Computed values

TaPd in P4/nmm, #129; r2SCAN meta-GGA; mean phonon frequency (Ta): 133 cm-1; mean phonon frequency (Pd): 142 cm-1
RhSnSbO6 in P42nm, #102; r2SCAN meta-GGA; electronic permittivity: 5.44; ionic permittivity: 5.38; refractive index: 2.33; birefringence: 0.236; reflectance below the gap: 0.160; electronic polarisability: 14.7 Å³ per formula unit
Cs5TlCl6 in C2/m, #12; r²SCAN+rVV10; mean on site force constant (Cs): 31 N/m; mean on site force constant (Tl): 20 N/m; mean on site force constant (Cl): 27 N/m
SnGe2F8 in C2/m, #12; HSE06 hybrid DFT; electronic permittivity: 2.62; refractive index: 1.62; birefringence: 0.095; reflectance below the gap: 0.056; electronic polarisability: 13.6 Å³ per formula unit